Calculated properties

formula	space group	measured	theory	remark	formation enthalpy [eV atom⁻¹]
La6PtZn5	#65	-	HSE	doubtful: it includes the strain energy of another functional's geometry	-0.48
Y4Zn3Ga	#166	-	rVV10	doubtful: it includes the strain energy of another functional's geometry	-0.44
TaWCN	#187	-	GGA-PBEsol	-	-0.64
RaCoO6At	#149	-	SCAN+rVV10	doubtful: it includes the strain energy of another functional's geometry	-1.44
Eu2Zn3In	Cm	-	GGA-PBEsol	-	-0.37
ordered Hf0.8Zr0.2Fe	#123	-	r²SCAN	doubtful: it includes the strain energy of another functional's geometry	-0.13
Ag3Cu2	P4mm	-	r²SCAN	-	0.06
Ba2ZnSn	#225	-	r²SCAN	doubtful: it includes the strain energy of another functional's geometry	-0.52
Zr4SeS	C2/m	-	GGA-PBEsol	-	-1.04
In3GaAsSb3	#160	-	HSE	doubtful: it includes the strain energy of another functional's geometry	-0.24
Co7IrGe8	#146	-	GGA-PBEsol	-	-0.29
CuMoO4 (copper molybdate)	#63	CuMoO4 (P-1): formation enthalpy = -225 kcal/mol, or -1.63 eV/atom (298 K)	rev-vdW-DF2	doubtful: it includes the strain energy of another functional's geometry	-1.58
Y2Pd2Ga	#127	-	r²SCAN+D3(BJ)-ATM	doubtful: it includes the strain energy of another functional's geometry	-0.87
ordered NbAs0.5P0.5	#5	-	HSE	-	-1.02
TiNi4P2	#136	-	r²SCAN	-	-0.73
CaPb2SnTe4	#10	-	r²SCAN	-	-0.79
Ti3TaIn2C2	#156	-	r²SCAN	-	-0.77
β-Sr2SiO4	P21/c	formation enthalpy = -2329 kJ/mol (monoclinic)	rSCAN	doubtful: it includes the strain energy of another functional's geometry	-3.33
Zr6ZnBi2	#189	-	r²SCAN	-	-0.42
In5As2Sb3	Imm2	-	r²SCAN+D3(BJ)-ATM+SOC	doubtful: it includes the strain energy of another functional's geometry	-0.26
Sc3RuCoAl3Ga	P-6	-	optPBE-vdW	-	-0.62
K2UBr6	#225	-	r²SCAN	-	-1.88
CaRhBi	#62	-	r²SCAN+SOC	doubtful: it includes the strain energy of another functional's geometry	-0.61
TiMo5N6	I4/mmm	-	GGA-PBEsol	-	-0.59
Hf5In2	C2/m	-	MACE-MPA-0 (machine-learned potential)	-	-0.11
Ti8In	I4/mmm	-	r²SCAN+rVV10	-	-0.07
Hf3RhCu2	P4/mmm	-	r²SCAN+SOC	doubtful: it includes the strain energy of another functional's geometry	-0.36
Cd2HgZn5S8	#8	-	r²SCAN	-	-0.83
Sr2Ag2Ge	#15	-	PET-OMAD-S (machine-learned potential)	-	-0.37
IrRh2NiAl4	#166	-	HSE	doubtful: it includes the strain energy of another functional's geometry	-1.10
Ru5Co7	#156	-	BEEF-vdW	doubtful: it includes the strain energy of another functional's geometry	0.15
alpha-strontium metasilicate	-	formation enthalpy = -3.3832 eV/atom (298 K)	MACE-MPA-0 (machine-learned potential)	-	-3.19